C15H12Cl2N2O2 [P-1] by r2SCAN with spin–orbit coupling → spin-orbit-induced spin splitting in the valence band 0.00 meV, α (VB spin splitting) 0.00 eV Å, SOC-induced conduction-band spin splitting 0.00 meV, conduction-band spin-splitting coefficient α 0.00 eV Å
SrPtGa [Pnma] by DFT (r2SCAN) → lightness (L*) 76, a* (CIELAB colour) -4, b* value 4, C* value in CIELAB color space 6
C8H12BrN3O3S [P21] by r2SCAN+rVV10 → electron effective mass m* 4.80 mₑ
KZn4P3 [R-3m] by DFT (r2SCAN) → K/G 1.57, longitudinal sound velocity vL 5.05 km s⁻¹, transverse speed of sound 2.96 km s⁻¹, average speed of sound 3.29 km s⁻¹, Debye temperature 361 K, minimum lattice thermal conductivity κ_min 0.83 W/mK
MgCu2P2 [P-3m1] by hybrid DFT (HSE06) → theoretical energy band gap 0.00 eV
PON3F2 [P-1] by r2SCAN+rVV10 → theoretical minimum direct band gap 5.27 eV
K3Cr(OH)6 [R-3c] by r2SCAN+U → magnetic moment per atom 0.00 μB/atom
Ba2SmNbO6 [Fm-3m] by r2SCAN shifted to the HSE06 gap (remark: 4f levels left out) → long-wavelength refractive index 2.05, clamped-ion dielectric permittivity ε(∞) 4.22, refractive index at 589 nm 2.10, reciprocal dispersive power 30, direct absorption onset at α = 1 μm⁻¹ 4.66 eV, theoretical energy difference ΔE (absorption onset minus band gap) 0.20 eV
Ag5Pd2F12 [P-1] by r2SCAN shifted to the HSE06 gap → long-wavelength refractive index 2.19, clamped-ion dielectric permittivity ε(∞) 4.82, refractive index at 589 nm 3.04, long-wavelength Δn 0.302, birefringence (λ = 589 nm) 1.371, direct absorption onset at α = 1 μm⁻¹ 1.85 eV
Na2Ti(BO3)2 [C2/m] by DFT (r2SCAN) → average QTAIM atomic volume of Na 8.2 Å³, average QTAIM atomic volume of Ti 6.7 Å³, average QTAIM atomic volume of B 1.5 Å³, average QTAIM atomic volume of O 14.4 Å³
BaLaNiO4 [I4mm] by r2SCAN+U → plasma frequency ωp 2.08 eV, √⟨v_F²⟩ 4.36 ×10⁵ m/s, ρ0λ product 50.2 ×10⁻¹⁶ Ω m², minimum unscreened plasma frequency 0.64 eV, highest plasma frequency ωp in any direction 2.51 eV, figure of merit ρλ along the optimal transport axis 34.6 ×10⁻¹⁶ Ω m²
LaYCrN4 [P21/m] by DFT (r2SCAN) → mh* along b 0.71 mₑ, hole effective mass mh* at 6° from the (100) normal 3.6 mₑ, hole effective mass at 6° from the c axis 6.8 mₑ